Q: What does HSE06 give for Ca1 O7 Te2 (P3₁21)?
A: The theoretical min. direct gap is 1.92 eV.

Q: What does r2SCAN give for C3S (P4/nmm)?
A: The ionisation energy of a hydrogen-like donor is 53.26 meV, the donor Bohr radius is 9.1 Å and the static relative permittivity εr screening a point charge is 15.5.

Task: estimate the r2SCAN result for a neutral sulfur vacancy defect in S2 Sc3 Si1 (Immm).
Answer: vacancy-induced change in total magnetic moment 0.00 μB

Task: estimate the r2SCAN result for O14 Sc1 Ta5 (C2).
Answer: ρ 8.10 g/cm^3, formation energy ΔEcp relative to the most competing phases 34 meV/atom and E_coh 7.35 eV/atom

Q: What does r2SCAN+rVV10 give for the (010) face of Be2 H1 N2 O2 Re1 (Pmn2₁)?
A: The E_vac − E_VBM is 3.65 eV.

Task: estimate the r2SCAN+rVV10 result for B4 C5 K2 N3 (Amm2).
Answer: magnetic moment 0.00 μB/atom

Task: estimate the r2SCAN result for Lu2 O7 Zr2 (P1̄) (no spin).
Answer: theoretical min. direct gap 4.43 eV

Task: estimate the HSE06 result for O1 S3 Si1 (P3₁).
Answer: theoretical min. direct gap 2.83 eV

Q: What does r2SCAN give for As3 Au3 Ca1 Na2 (R3̄c)?
A: The atomic volume is 22.6 Å3/atom.

Q: What does r2SCAN+rVV10 give for the (010) face of Cl2 Cs1 O2 V1 (Pnma)?
A: The γ_surf is 0.20 J/m^2.

Q: What does r2SCAN give for Co1 Sb2 Ti5 (I4/mcm)?
A: The shear modulus of elasticity is 57 GPa and the tensile modulus is 148 GPa.

Task: estimate the r2SCAN result for Hf2MnCo3 (R-3m).
Answer: bulk modulus B0 162 GPa

Task: estimate the PBEsol result for Br1 C6 S2 Sc6 Ta3 (P3̄m1).
Answer: shear modulus of elasticity 119 GPa and tensile modulus 289 GPa

Task: estimate the r2SCAN+rVV10 result for Cl1 Ga1 Mg1 S2 (P3̄m1).
Answer: interlayer sliding barrier 1.00 meV/Å^2 and sliding energy barrier (higher value if there are two interlayer gaps) 1.55 meV/Å^2

Task: estimate the r2SCAN result for the (012) face of Co1 P1 W1 (Pnma) (no spin).
Answer: γ_surf 2.32 J/m^2

Task: estimate the the study of a defect (r2SCAN+rVV10, against HSE06's band edges, with one trapped carrier's self-interaction removed) result for Li on Be's site in MgZnBeTe3 (P31).
Answer: energy of formation of the defect with the Fermi energy at the gap centre, in the growth limit that favours it -0.27 eV

Q: What does r2SCAN give for Cu1 Sn1 Zr1 (P6₃/mmc)?
A: The atomic volume is 18.6 Å3/atom.

Q: What does r2SCAN give for As1 Ge1 Zr2 (Cmcm)?
A: The formation energy is -1.06 eV/atom.

Task: estimate the r2SCAN result for indium manganite (P6₃cm).
Answer: surface energy weighted by Wulff facet area fractions 1.17 J/m^2 and flatness of the Wulff construction 1

Task: estimate the the study of adsorption in HSE06 (starting from r2SCAN's structures) result for the (010) surface of Be2Ge2AsP3 (Pc).
Answer: HSE06 adsorption energy of CO -0.63 eV

Task: estimate the RPA, on RPBE's structures result for the (110) face of Bi1 Ni1 Se1 (Pmn2₁) (sites: 1).
Answer: RPA adsorption energy of OH 0.67 eV

Experiment gives Al2Te3 (wurtzite, P63mc) an optical gap of 2.2 eV (300 K).
Task: estimate the HSE06 result for Al2Te3 (Cc).
Answer: theoretical min. direct gap 2.26 eV

Q: What does r2SCAN give for a neutral C vacancy in Mo3CrC4 (P-6m2) (C-rich)?
A: The defect formation energy is 1.48 eV.

Task: estimate the r2SCAN+rVV10 result for Li2 Mo3 Te4 (P1̄) (no spin).
Answer: ρ 6.72 g/cm^3 and E_coh 4.03 eV/atom